Calculated properties

LiTlCoS2 in Imma, No. 74 / DFT-r2SCAN / largest local moment 2.18 Bohr magnetons / volume magnetization μ0M 0.00 T / energy change from FM to the most stable non-FM ordering -137 meV per magnetic atom
LiMnAs in P4/nmm, No. 129, transition: Néel / r2SCAN fit to orders / Weiss constant from a fit to ordered spin states -2353 K / width of the magnon spectrum from mapping the energies of magnetic orders onto a spin model 143 meV / spin-wave velocity vsw from exchange constants fitted to different magnetic orders 42.1 km s⁻¹